First-principles data

[RPBE//r2SCAN+rVV10] Cu(111) + 6.1 F/nm² (adsorbed on the bare surface), reaction F(g) → F(surface), 0.66 nm² cell (remark: r2SCAN+rVV10 missed its lab check): average ΔE of reaction over the coverage range from zero to the present coverage = -3.42 eV
[RPBE//PBE0-D3(BJ)] gas-phase reaction SiHBr3 → SiHBr2 + Br (remark: not checked against measurements): 298 K enthalpy of reaction = 333.8 kJ/mol
[DD-r2SCAN] monoclinic zirconium oxide (P21/c), Al–H complex (Al(Zr)–H(i)), in its lowest form at each charge (remark: not checked against measurements): lowest of the three principal elastic dipole components, charge -2, Fermi level pinned to the VBM (positive = lattice dilation) = -12.7 eV, elastic dipole tensor, middle principal component, q = -2, E_F at VBM, positive if the defect expands the lattice = 0.1 eV, largest eigenvalue of the defect force-dipole tensor at charge -2, with the Fermi level at the valence band edge (positive when the defect expands the lattice) = 5.7 eV
[scalar-relativistic PBE0] an isolated pair of neutral Tc and Rh atoms, lowest electronic state found, relative to the separate atoms (remark: not checked against measurements): pair potential V(r) at r = 1.3 Å = 38.12 eV, pair potential V(r) at r = 1.4 Å = 21.17 eV, pair potential V(r) at r = 1.5 Å = 11.01 eV, pair potential V(r) at r = 1.6 Å = 5.094 eV, pair potential V(r) at r = 1.8 Å = 0.018 eV, pair potential V(r) at r = 2 Å = -2.069 eV